DFT results

At the r²SCAN+rVV10 level, the cubic lanthanum nitride (100)/orthorhombic molybdenum trioxide (100) interface shows a work of separation of 1.14 J/m², a shortest distance across of 2.63 Å and an interface dipole of -3.57 eV.

At the r²SCAN+rVV10 level, Fm-3m MgO(100) on Cmc21 BaZnF4(010) shows a work of separation of 0.400 J/m², a shortest distance across of 2.13 Å and an interface dipole of 0.441 eV.

At the r²SCAN+rVV10 level, the orthorhombic zinc silicon nitride (010)/orthorhombic bismuth vanadate (010) interface shows a work of separation of 2.12 J/m², a shortest distance across of 1.66 Å and an interface dipole of -0.586 eV.

According to r²SCAN+rVV10, the body-centered cubic vanadium(110)/orthorhombic platinum digermanide (110) interface has a work of separation of 3.51 J/m², a shortest distance across of 2.40 Å and a contact potential of 0.529 eV.

According to r²SCAN+rVV10, the cubic barium oxide (100)/orthorhombic Sr₃As₄(110) interface has a work of separation of 0.503 J/m², a shortest distance across of 2.33 Å and an interface dipole of -1.67 eV.

At the r²SCAN+rVV10 level, the cubic LaMg(111)/rhombohedral La₄Ti₃O₁₂(0001) interface (remark: this method failed a lab check: work of separation) shows a work of separation of 2.38 J/m².

At the r²SCAN+rVV10 level, the B2 TmTl(110)/rhombohedral SnSb₂Te₄(0001) interface (remark: this method failed a lab check: work of separation) shows a work of separation of 1.63 J/m².

At the r²SCAN+rVV10 level, the body-centered cubic sodium(110)/rhombohedral nickel carbide (11-23) interface shows a work of separation of 1.66 J/m², a shortest distance across of 2.49 Å and a contact potential of -2.47 eV.

According to r²SCAN+rVV10, the hexagonal ZrNi₃(10-10)/cubic titanium carbide (100) interface has a work of separation of 3.26 J/m², a shortest distance across of 1.95 Å and a contact potential of 0.290 eV.

According to r²SCAN+rVV10, P42/mnm MgF2(101) on Pbca ZnAs(001) has a work of separation of 0.291 J/m², a shortest distance across of 2.16 Å and an interface dipole of -0.188 eV.

At the r²SCAN+rVV10 level, P63/mmc Cr2AlC(0001) on P-3m1 Mg3Nb6O11(11-20) (remark: this method failed a lab check: work of separation) shows a work of separation of 2.01 J/m².

At the r²SCAN+rVV10 level, the CuAu-I-type platinum manganese (110)/MgCu2-type ScNi₂(111) interface shows a work of separation of 3.74 J/m², a shortest distance across of 2.38 Å and a contact potential of -0.326 eV.